{"formula": "Mg2Al2Se5", "sg": "P-3m1", "xc": "rev-vdW-DF2", "formation enthalpy [eV per atom]": -1.06}
{"formula": "AgAcPH", "sg": "P4/nmm", "xc": "r2SCAN+SOC", "remark": "doubtful: it includes the strain energy of another functional's geometry", "formation enthalpy [eV per atom]": -0.84}